Simulation summary

1. monoclinic Nb6K7SbO21 in Cm, without spin polarization: r²SCAN E_f -2.63 eV per atom